C30H40Br2O2S2 (No. 2)
functional: r2SCAN+rVV10
calculated least direct gap: 3.14 eV

Rb2SrV3F12 (No. 12)
functional: HSE06
calculated least direct gap: 1.04 eV

CuAlSnS4 (No. 74)
functional: HSE06
calculated least direct gap: 1.52 eV
calculated band gap with spin-orbit coupling: 1.46 eV
calculated least direct gap with spin-orbit coupling: 1.52 eV

C11H10N2O3S (No. 2)
functional: HSE06
calculated least direct gap: 2.08 eV
calculated band gap with spin-orbit coupling: 2.04 eV